Computed values

## SbBr3 adsorbed on hydroxylated α-Al2O3(0001) with 15.3 × 10¹⁴ bridging OH per cm², undissociated, 0.73 molecules/nm²
r²SCAN+rVV10 results
shortest adsorbate–surface Sb–O distance: 2.33 Å
length of the shortest O-H···Br H-bond, measured from the surface H atom to the acceptor: 2.22 Å
largest adsorption-induced change in Br-Sb bond length: 0.428 Å